Computed values

Ca3AsTaO7 (space group I4mm) was studied in PBE+D3(BJ), where its density of states within about 0.4 eV of the Fermi level equals 0.055 states/eV per atom.
Mn5C2 (space group C2/c) (under biaxial strain of +3% in the (001) plane) was studied in r²SCAN, where its density of states within about 0.4 eV of the Fermi level equals 1.103 states/eV per atom.
Within PBEsol, Pd2TeSe3 (space group P21) (-0.5% uniaxial strain along [001]) is found to have a density of states within about 0.4 eV of the Fermi level of 0.562 states/eV per atom, an energy relative to the unstrained cell of 0.105 meV/atom and a uniaxial stress, positive in tension of -0.325 GPa.
PbSi2Ge3 (space group C222) was studied in PBEsol, where its density of states within about 0.4 eV of the Fermi level equals 0.091 states/eV per atom.